Simulation summary

Crystal & Symmetry & System & Method & Calculated band gap [eV] \\
\hline
Hf$_{2}$AlN MAX phase & P6$_{3}$/mmc, No. 194 & - & HSE06 & 0.00 \\
hexagonal C1 N2 V1 W2 & P-6m2, No. 187 & (11-20) surface, 7.1-Å-thick slab & r2SCAN & 0.00 \\